Computed values

According to HISS, cubic Ta-Hg compound Ta3Hg (Pm-3n) has an average volume per atom of 18.3 Å3/atom.
According to BEEF-vdW, β-MoSi2 (P6222) (under biaxial strain of -1.2% in the (10-10) plane) has a strain energy of 6.353 meV atom⁻¹ and a ⟨σ∥⟩ (tension positive) of -6.194 GPa.
At the r2SCAN meta-GGA level, tetragonal K2HgF5 (potassium mercury fluoride) (P4/mmm) shows a theoretical density of 4.018 g/cm^3, an average nearest-neighbor distance of 2.327 Å, a cell parameter a of 5.892 Å, a lattice parameter c of 4.449 Å and a mean distance between the potassium site and the 10 closest atoms of 3.027 Å.
According to DFT-LDA, MgY2F8 (C2/m) (-1.5% uniaxial strain along [010]) has an average volume per atom of 12.2 Å3/atom.